{"compound": "TiSiGe(010) surface", "space_group": "Fdd2", "system": "4.3 Å film", "method": "r2SCAN", "mean distance to the closest neighbouring atom [angstrom]": 2.486, "distance between the top and bottom atomic planes of the slab [angstrom]": 2.714, "shortest interatomic distance d_min [angstrom]": 2.474}
{"compound": "Ag2In3Sn2(110) surface", "space_group": "C2/m", "system": "8.4 Å film", "method": "r2SCAN", "mean distance to the closest neighbouring atom [angstrom]": 2.956, "distance between the top and bottom atomic planes of the slab [angstrom]": 7.420, "shortest interatomic distance d_min [angstrom]": 2.786}
{"compound": "BaSrF2", "system": "thin film exposing the (11-20) face, about 9 Å thick (on the ordered crystal's own axes), with Mg for the outermost Ba", "method": "PBEsol", "mean distance to the closest neighbouring atom [angstrom]": 2.174, "distance between the outermost atomic planes [angstrom]": 6.419, "shortest interatomic distance between a substituted site and the remainder of the film [angstrom]": 1.942}
{"compound": "MgScRhPd", "system": "thin film exposing the (110) face, about 11 Å thick, with Li for the outermost Mg", "method": "PBEsol", "mean distance to the closest neighbouring atom [angstrom]": 2.659, "distance between the outermost atomic planes [angstrom]": 9.302, "shortest interatomic distance between a substituted site and the remainder of the film [angstrom]": 2.751}
{"compound": "Mo5Ag", "space_group": "P2/m", "system": "(100) surface, 10.7 Å film", "method": "r2SCAN", "mean distance to the closest neighbouring atom [angstrom]": 2.557, "distance between the top and bottom atomic planes of the slab [angstrom]": 9.384, "shortest interatomic distance d_min [angstrom]": 2.362}
{"compound": "Ru3PtGeSi3", "system": "(110) film, about 11 Å thick, with Ga for the outermost Si", "method": "PBEsol", "mean distance to the closest neighbouring atom [angstrom]": 2.446, "distance between the outermost atomic planes [angstrom]": 9.076, "shortest interatomic distance between a substituted site and the remainder of the film [angstrom]": 2.567}
{"compound": "Hf5SSe8Te", "space_group": "Cm", "system": "two-dimensional crystal, 1 layer", "method": "HSE06+D3", "mean distance to the closest neighbouring atom [angstrom]": 2.637, "distance between the outermost atomic planes [angstrom]": 3.446, "a-axis lattice constant [angstrom]": 6.496, "b [angstrom]": 18.76}
{"compound": "CaZrP2(11-20) surface", "space_group": "R3m", "system": "3.8 Å film", "method": "r2SCAN", "mean distance to the closest neighbouring atom [angstrom]": 2.537, "distance between the top and bottom atomic planes of the slab [angstrom]": 2.285, "shortest interatomic distance d_min [angstrom]": 2.473}
{"compound": "VMnFeGa(110) surface", "space_group": "F-43m", "system": "6.0 Å film", "method": "r2SCAN", "remark": "doubtful", "mean distance to the closest neighbouring atom [angstrom]": 2.520, "distance between the top and bottom atomic planes of the slab [angstrom]": 4.585, "shortest interatomic distance d_min [angstrom]": 2.409}
{"compound": "TaW2Mo(010) surface", "space_group": "Imm2", "system": "11.2 Å film", "method": "r2SCAN", "mean distance to the closest neighbouring atom [angstrom]": 2.719, "distance between the top and bottom atomic planes of the slab [angstrom]": 9.073, "shortest interatomic distance d_min [angstrom]": 2.686}
{"compound": "BaRhIn2", "space_group": "Cmcm", "system": "(001) surface, 12.0 Å film", "method": "r2SCAN", "mean distance to the closest neighbouring atom [angstrom]": 2.795, "distance between the top and bottom atomic planes of the slab [angstrom]": 10.89, "shortest interatomic distance d_min [angstrom]": 2.670}
{"compound": "Ni3AuZn2(101) surface", "space_group": "P4/mmm", "system": "8.0 Å film", "method": "r2SCAN", "mean distance to the closest neighbouring atom [angstrom]": 2.445, "distance between the top and bottom atomic planes of the slab [angstrom]": 7.057, "shortest interatomic distance d_min [angstrom]": 2.378}
{"compound": "SrAu2AgGe", "system": "thin film exposing the (010) face, about 9 Å thick ({100} on the underlying tetragonal axes), with Si for the outermost Ge", "method": "PBEsol", "mean distance to the closest neighbouring atom [angstrom]": 2.646, "distance between the outermost atomic planes [angstrom]": 7.091, "shortest interatomic distance between a substituted site and the remainder of the film [angstrom]": 2.377}
{"compound": "layered LiRhO2(11-20) surface", "space_group": "R-3m", "system": "9.1 Å film", "method": "r2SCAN", "mean distance to the closest neighbouring atom [angstrom]": 1.979, "distance between the top and bottom atomic planes of the slab [angstrom]": 7.632, "shortest interatomic distance d_min [angstrom]": 1.940}
{"compound": "HgB2C8N8", "space_group": "P-3m1", "system": "two-dimensional crystal, 2 layers", "method": "HSE06+D3", "mean distance to the closest neighbouring atom [angstrom]": 1.257, "distance between the outermost atomic planes [angstrom]": 16.20, "mean layer spacing [angstrom]": 6.125}
{"compound": "TaTi2SiC4(11-20) surface", "space_group": "P3m1", "system": "8.2 Å film", "method": "r2SCAN", "mean distance to the closest neighbouring atom [angstrom]": 1.934, "distance between the top and bottom atomic planes of the slab [angstrom]": 6.826, "shortest interatomic distance d_min [angstrom]": 1.781}